Within r2SCAN, hexagonal intermetallic BaLaZn4 (No. 191) is found to have a density of states N(E) averaged over approximately EF ± 0.2 eV of 0.845 states/eV per atom, an orientationally averaged unscreened plasma frequency of 3.712 eV, an in-plane Drude plasma frequency of 4.366 eV, a Drude ħω_p (c-axis component) of 1.794 eV, a (ρλ)_avg over directions of 14.73 10⁻¹⁶ Ω m² and a basal-plane ρλ of 11.33 10⁻¹⁶ Ω m². Within PBEsol+D3, tetragonal aluminium arsenide (No. 136) is found to have a computed smallest direct gap of 1.534 eV. In experiments on AlAs (zincblende, F-43m), the smallest direct gap is 3.14 eV (300 K, transmission). Within HSE06, stannite-type CZGeS (+1.6% axial strain in the [001] direction) is found to have a lowest zone-center optical phonon frequency (negative if imaginary) of 82.33 cm^-1. Within r2SCAN, rhombohedral Cl6GeNa2Sn (No. 146) (-1.5% axial strain in the [1-100] direction) (remark: doubtful: two programs disagree under PBEsol) is found to have a unit cell dimension c of 19.74 angstrom and a longest Sn bond length in the first coordination shell of 2.571 angstrom. Mn3Ag3O4 (R-3m) was studied in r2SCAN (remark: not the ground state), where its lowest zone-center optical phonon frequency (negative if imaginary) equals -31.97 cm^-1. Within revTPSS, rhombohedral cesium hexafluoroiodate(V) (No. 166) is found to have a ΔEf of -1.9 eV atom⁻¹. Within r2SCAN, monoclinic Br4I2K2Te (No. 12) is found to have a lowest zone-center optical phonon frequency (negative if imaginary) of 26.48 cm^-1, an orientationally averaged electronic relative permittivity εr,∞ of 4.105 and a directionally averaged long-wavelength refractive index of 2.026. BaTe3 (Cmcm) was studied in PBEsol, where its VRH shear modulus G equals 6.03 GPa, its Young's modulus (Voigt–Reuss–Hill average) equals 16.27 GPa, its Poisson's ratio νH in the Hill approximation equals 0.348, its aggregate compressional wave velocity VP equals 2.142 km/s, its polycrystalline transverse sound velocity equals 1.035 km/s and its θD^el equals 102.7 K. monoclinic Cu2Lu2S3Se3Sr2 (No. 8) (+3% axial strain in the [010] direction) was studied in r2SCAN, where its E_strain equals 7.161 meV/atom and its uniaxial normal stress (compression negative) equals 3.373 GPa. monoclinic cesium sodium potassium iodide CsNaK4I6 (No. 12) was studied in PBEsol, where its hole effective mass mh* harmonically averaged over directions equals 1.077 m_e, its VRH shear modulus G equals 5.89 GPa, its Young's modulus (Voigt–Reuss–Hill average) equals 15.15 GPa, its Γ-point frequency of the computational cell's topmost phonon branch equals 131.3 cm^-1, its alloy formation enthalpy from the P-3m1 parent compounds NaK2I3 and CsK2I3 equals 12.57 meV/atom and its Poisson's ratio νH in the Hill approximation equals 0.287. Within LDA, tetragonal yttrium scandium vanadium oxide YScV2O8 (No. 82) (+1.5% isotropic strain within the (001) plane) is found to have a mean atomic volume of 11 Å3/atom. Within PBEsol, monoclinic indium aluminum antimonide InAlSb2 (No. 10) is found to have a ΔEf of 0.1 eV atom⁻¹. Na2Be2AsP (C2/m) was studied in PBEsol, where its aggregate compressional wave velocity VP equals 6.136 km/s, its polycrystalline transverse sound velocity equals 3.768 km/s and its θD^el equals 475.2 K. Within r2SCAN, orthorhombic BrH2Tl3 (No. 71) (pressurized to 1.5 GPa) is found to have a density of states N(E) averaged over approximately EF ± 0.2 eV of 0.234 states/eV per atom. rhombohedral calcium tungsten oxide Ca3W2O9 (No. 166) was studied in PET-MAD-S 1.6+D3(BJ) (machine-learned potential), where its B0 equals 136 GPa. Within HSEsol, Li2HF (C2/m) is found to have a computed VBM–CBM gap of 6.1 eV. Within PET-MAD-S 1.6 (machine-learned potential), YRhC2 (Amm2) (+1% uniaxial strain along [010]) (remark: without LO-TO splitting) is found to have a top zone-centre optical mode of 1415 cm^-1. rhombohedral zinc hafnium oxide ZnHfO3 (No. 161) was studied in LDA (remark: doubtful: it includes the strain energy of another functional's geometry), where its ΔEf equals -3.0 eV atom⁻¹. tetragonal potassium calcium bismuth arsenide K2Ca2BiAs (No. 99) was studied in SevenNet-0 (machine-learned potential) (remark: without LO-TO splitting), where its top zone-centre optical mode equals 173 cm^-1. trigonal intermetallic CoNiCuAl3 (No. 156) (-1.6% isotropic strain within the (11-20) plane) was studied in r2SCAN, where its mean atomic volume equals 12 Å3/atom. Within WC, orthorhombic AlAs2B4Sb3 (No. 44) (+0.75% axial strain in the [001] direction) is found to have a computed VBM–CBM gap of 0.0 eV. Within HISS, tetragonal intermetallic Hf2NbGa (No. 123) is found to have a computed VBM–CBM gap of 0.0 eV. Within r2SCAN, orthorhombic copper germanium selenide (No. 44) (-0.5% isotropic strain within the (010) plane) is found to have a lattice parameter a of 3.967 angstrom, a lattice parameter b of 11.77 angstrom, a unit cell dimension c of 5.510 angstrom, a volumetric mass density of 5.638 g/cm³, an average nearest-neighbour interatomic distance of 2.382 angstrom and a shortest center-to-vertex distance in the Se coordination polyhedron of 2.374 angstrom. Experiment gives Cu2GeSe3 (Imm2) a = 5.55 Å (on the paper's own axes). Experiment gives unstrained Cu2GeSe3 (Imm2) a density of 5.57 g/cm³. tetragonal intermetallic PtCu3 (No. 139) was studied in PBEsol (remark: without LO-TO splitting), where its top zone-centre optical mode equals 242 cm^-1.